{"formula": "Ru(PF2)2(PF3)* → Ru(PF2)2* + PF3* on Ru(0001)", "xc": "RPBE//rev-vdW-DF2", "remark": "a ligand is bound by another atom than usual", "reaction barrier measured from the adsorbed reactant [eV]": 0.44}
{"formula": "bare copper(111)", "case": "reaction HfCp(NMe2)3 → C11H22HfN3* + H* (by C-H scission; HfCp(NMe2)3 = (cyclopentadienyl)tris(dimethylamido)hafnium) at a full inhibitor layer of pyridine (bound by pyridine → C5H4N* + ½ H2; 4.7 per nm²), less one molecule per cell,, 1.48 nm² supercell", "xc": "r2SCAN+rVV10", "remark": "not checked against measurements; a product has no bond to the surface, and might desorb", "reaction energy to the adsorbed products, relative to the separated reactants [eV]": 0.28}
{"formula": "Mo", "sg": "Im-3m", "case": "free-standing 1.01 nm diameter [100] nanowire, 16-atom repeat unit", "xc": "RPBE on rescaled r2SCAN geometries", "remark": "not checked against measurements", "excess energy with respect to bulk at 0 K [eV/atom]": 1.096, "energy relative to bulk, normalised to the nominal surface area (T = 0 K) [J/m²]": 2.78}
{"formula": "BBB(ads) → B2(ads) + B(ads) on Si-terminated tetragonal WSi2(112)", "xc": "harmonic transition-state theory on RPBE//rev-vdW-DF2", "remark": "the surface itself rearranges; a lower path, on which other bonds change too, may exist; only an estimate, as no saddle converged", "lg(k_fwd/s⁻¹) at 200 °C": 0.4, "lg(k_fwd/s⁻¹) at 300 °C": 2.5, "lg(k_fwd/s⁻¹) at 400 °C": 4.1}
{"formula": "free-standing pristine monolayer 1H-WS2", "xc": "HSE06+rVV10 on r2SCAN+rVV10 geometries", "E_HOMO − E_vac [eV]": -6.19, "lowest unoccupied molecular orbital (LUMO) energy with respect to vacuum [eV]": -3.83}
{"formula": "barium-doped ZrO2, monoclinic P21/c polymorph, 3.12% cation-site substitution, 1.56% of O sites vacant as compensation", "case": "polar-phase (111) in-plane lattice, ε_∥ = +1%, this phase in its lowest-energy epitaxial orientation, single quasirandom Zr31BaO63 supercell", "xc": "PBEsol", "remark": "not checked against measurements", "mean static relative permittivity at constant strain": 22.3, "out-of-plane static dielectric constant (constant strain, long axis ~55° and twofold axis ~55° from the film normal, normal inside the obtuse angle)": 23.9, "⟨ε_∞⟩": 5.47, "lowest eigenvalue of the clamped static dielectric tensor": 19.5, "second-largest principal static permittivity at constant strain": 23.0, "largest principal low-frequency dielectric constant, clamped (fixed strain)": 24.3}
{"formula": "wurtzite CdSe", "sg": "P63mc", "case": "Zn on Cd's site", "xc": "r2SCAN+rVV10", "Bader charge of the Zn atom in charge state 0 [e]": 0.85}
{"formula": "amorphous In-Ga-Zn oxide (In:Ga:Zn = 4:2:3)", "case": "In atom (bonded to 5 O; to 6 O without the defect; 3.91 Å from the defect) at an O vacancy (charge 0; the missing O was bonded to 1 In, 1 Ga and 1 Zn; nearest metals In at 1.4 Å, Zn at 1.9 Å, Zn at 2.7 Å, Ga at 3.1 Å and In at 3.4 Å)", "xc": "r²SCAN", "remark": "such values missed their lab check, which had only other elements; a learned potential made the glass", "indium-115 quadrupolar coupling C_Q [MHz]": -237, "quadrupolar asymmetry parameter η_Q": 0.75}